At the DFT (PBE) level, monoclinic Sn3Si5 (No. 8) shows a density of states within about 0.4 eV of the Fermi level of 0.206 states/eV per atom. At the DFT (PBEsol) level, the (001) surface plane of ε-Cu3Sn (No. 59) (9.6 Å film) shows a surface energy of 1.0 J/m2.